Ag₂SSe₂Sn in Cmc2₁, (010) slab, 3.6 Å thick film
functional: rMS-RPBEl
CBM depth below vacuum: 4.0 eV

MoS₈VW₂ in Imm2
functional: r²SCAN+D3(BJ)
a-axis lattice constant: 3.170 angstrom
lattice constant b: 24.32 angstrom
c-axis length: 5.495 angstrom

InS₃Sc in Cmc2₁, free-standing 2D crystal, 2-layer slab
functional: HSE06+D3
CBM depth below vacuum: 4.1 eV

CaPZn in C2/m, (001) slab, 18.8 Å thick film
functional: r²SCAN-L
calculated E_g (direct): 1.168 eV

Ag₂GeMgS₄ in I4̄, (100) slab, 5.6 Å thick film
functional: vdW-DF3-opt2
ionization potential: 5.9 eV

SrMg2Pt in Cmcm, (001) surface, 4.1 Å film
functional: DFT (PBEsol)
work function φ: 3.2 eV

AgGaSe₄Zn₂ in Pm, P incorporated on the Se sublattice (next to 1 Ga and 3 Zn), substitution level 1/16
functional: PET-OMat-S (machine-learned potential)
ΔE_sub: 0.8 eV

Au₂Nb in P6/mmm, Cr incorporated on the Nb sublattice, substitution level 1/9
functional: HSE06 hybrid DFT
remark: doubtful
ΔE_sub: 0.7 eV

BaO₈Se₂Sr in R3̄
functional: r²SCAN+D3(BJ)-ATM
remark: doubtful: it includes the strain energy of another functional's geometry
formation energy from the elements: -1.8 eV/atom

Cr₉MoW₃ in R3m
functional: PET-OMat-S (machine-learned potential)
Hill shear modulus: 69.79 GPa
Young's modulus E in the Hill approximation: 190.8 GPa
ω_max(Γ) of the simulation cell: 381.9 cm^-1
W₄Cr₉–Mo₄Cr₉ mixing energy (R3̄m endmembers as reference): 0.852 meV atom⁻¹
Poisson's ratio (Hill): 0.367
longitudinal acoustic velocity (polycrystalline average): 5.525 km/s

coesite (silicon dioxide) in C2/c, Se incorporated on the O sublattice (site 2 of 5), substitution level 1/16
functional: HSE06 hybrid DFT
calculated widest band gap in the vicinity of the Fermi level: 5.236 eV
calculated energy gap between occupied and unoccupied states: 5.236 eV
observed: undoped SiO2 (phase not stated): band gap = 9.1 eV (298 K)

Cl₅NbRb₂Se in I4mm, neutral vacancy on the Nb sublattice, 36 atoms per supercell
functional: HSE06 hybrid DFT
calculated widest band gap in the vicinity of the Fermi level: 1.893 eV
calculated energy gap between occupied and unoccupied states: 1.893 eV
net spin magnetic moment per cell: 1 μB
highest spin magnetic moment among all atomic sites: 0.390 μB

NbNi₄ in Imma, (100) slab, 7.6 Å thick film
functional: DFT (PBEsol)
E_surf: 2.6 J m-2

Co₈Mn in I4/mmm, (001) slab, 6.9 Å thick film
functional: HSE06 hybrid DFT
calculated electronic band gap: 0.0 eV

Fe₅Pd₄Pt in P4/mmm, (110) slab, 7.6 Å thick film
functional: HSE06 hybrid DFT
remark: doubtful: the k-mesh, or the interpolation on it, may be too coarse
work function φ: 4.4 eV

Ba₂Sb₄Sn₂Sr in C2/m, Ge incorporated on the Sb sublattice (7-fold site), substitution level 1/16
functional: HSE06 hybrid DFT
D(E) averaged from about 0.4 eV below to about 0.4 eV above E_F: 0.188 states/eV per atom

Au₆NiPd in I4/mmm, (100) slab, 8.1 Å thick film
functional: HISS
work function φ: 5.2 eV

WRh3 in P63/mmc, (10-11) surface, 6.4 Å film
functional: HSE06 hybrid DFT
work function φ: 4.6 eV

K₂PdS₂ in Immm, (100) slab, 5.4 Å thick film
functional: DFT-LDA
remark: doubtful
work function φ: 3.1 eV

VPt14Zn in P4/mmm, Ni substituting for Pt (site 1 of 5), 1 in 28
functional: r2SCAN meta-GGA
D(E) averaged from about 0.4 eV below to about 0.4 eV above E_F: 1.028 states/eV per atom
spin polarization near the Fermi level: 0.25 %
net spin magnetic moment per cell: 2.868 μB
highest spin magnetic moment among all atomic sites: 1.120 μB

BaScZn₂ in P4/mmm, (110) slab, 7.5 Å thick film
functional: DFT (PBEsol)
work function φ: 2.9 eV

BaSeSrTe in R3m, (112̄0) slab, 11.6 Å thick film
functional: DFT (PBEsol)
ionization potential: 4.0 eV

Mo₄Ta₄W₃ in C2/m, neutral Ta-on-Mo antisite (next to 3 Mo, 2 Ta and 3 W), 44 atoms per supercell
functional: r2SCAN meta-GGA
mean outward relaxation of the nearest neighbours around the defect: 0.023 angstrom
displacement d_max of the most displaced host atom: 0.032 angstrom

CoPTe in Pmn2₁, (100) slab, 5.4 Å thick film
functional: HSE06 hybrid DFT
remark: doubtful
CBM depth below vacuum: 4.6 eV

Sr2FeO3 in Immm
functional: DFT (PBEsol)
total magnetic moment per atom: 0.5 μB/atom

Mo₂O₈V in P3̄m1
functional: vdW-DF2
mean atomic volume: 16 Å^3/atom

Co₂YZr in P4/mmm, (110) slab, 4.5 Å thick film
functional: HSE12s
spin polarization near the Fermi level: -50.20 %
highest spin magnetic moment among all atomic sites: 1.800 μB

Al₂GeMgN₄ in I4̄2m, (100) slab, 4.5 Å thick film
functional: r2SCAN meta-GGA
E_surf: 3.7 J m-2

LiNbO3-type zinc metatitanate, Mn incorporated on the Ti sublattice, substitution level 1/8
functional: DFT (PBEsol)
ΔE_sub: 4.4 eV

Cu₄La₃Ru₂ in C2/m
functional: DFT (PBEsol)
formation energy from the elements: -0.1 eV/atom

Cd₄SSeTe₂ in Amm2, neutral Cd-on-Te antisite, 32 atoms per supercell
functional: HSE06 hybrid DFT
calculated widest band gap in the vicinity of the Fermi level: 1.059 eV
calculated energy gap between occupied and unoccupied states: 1.059 eV

BaLaCuO4 in I4mm, Cd substituting for Cu, 1 in 5
functional: r²SCAN+SOC
ΔE_sub: 0.0 eV